{"compound": "polar orthorhombic (Pca21) Hf0.25Zr0.75O2 with Mg on 6.25% of the cation sites and compensating vacancies on 3.12% of the O sites", "system": "stress-free, one quasi-random Zr23Hf7Mg2O62 cell, single domain, axis 1 the long one and 3 along the polarization as counted from fluorite", "method": "r²SCAN+rVV10", "remark": "not checked against measurements", "stiffness coefficient C11 [GPa]": 346, "stiffness coefficient C22 [GPa]": 381, "stiffness coefficient C33 [GPa]": 388, "stiffness coefficient C23 [GPa]": 131, "stiffness coefficient C13 [GPa]": 106, "stiffness coefficient C12 [GPa]": 140}
{"compound": "interfacial Si in the Ru(0001)/Ti(0001) coincidence cell", "system": "substituting on the most compressed Ru site, one solute atom per 1.01 nm², matched at 16:13 surface cells, rotated by 13.9°, Ti strained by 2.2% and 2.2%", "method": "DFT (r2SCAN)", "remark": "not checked against measurements; an idealized interface, with no sites tried inside the Ti; a lower structure may exist", "segregation energy relative to a substitutional site in bulk Ru (negative = favorable segregation) [eV]": -0.18}
{"compound": "trimolybdenum silicide", "space_group": "Pm-3n, No. 223", "system": "Nb diffusing by the vacancy mechanism, on Mo's site, paired with a vacancy of Mo, rich limits set by the pure elements or spontaneous vacancies, ignoring other compounds", "method": "DFT (r2SCAN)", "remark": "this method missed its lab check; diffusion in real samples may be far faster", "Mo-rich activation energy for diffusion via equilibrium vacancies [eV]": 5.52, "Si-rich activation energy for diffusion via equilibrium vacancies [eV]": 5.08}
{"compound": "monoclinic zirconia", "system": "(C_O–Al_Zr) defect complex, charge 0, spin 1/2, on the O site with 3 Zr at a mean 2.09 Å, about C1 symmetry, nucleus: Zr with 7 O at 2.03 to 2.34 Å, 3.31 Å from the atom with the most spin", "method": "hybrid DFT (HSE06)", "remark": "this charge is never the stable one", "e²qQ/h (⁹¹Zr) [MHz]": 29.6, "quadrupole asymmetry parameter": 0.65, "spin density integrated over the atom's Voronoi cell [electrons]": 0.012, "s contribution to the site's PAW-sphere spin magnetisation [electrons]": 0.002, "spin-up minus spin-down p occupation in the atom's PAW sphere [electrons]": 0.001, "atomic d spin population ρd (PAW sphere) [electrons]": 0.009}